First-principles data

fluorine incorporated in place of oxygen in a low-density amorphous InGaZnO4 network (mass density 5.24 g/cm³), at an O site originally bonded to Ga at 1.87 Å, In at 2.11 Å, In at 2.15 Å by r²SCAN (remark: a learned potential made the glass; not checked against measurements; one site in one model; it settled at another place or with other bonds) => Fermi level, counted upwards from the conduction band minimum, at which the ion takes two electrons and parts into a neutral O vacancy and a distant ion (charge +1) 0.38 eV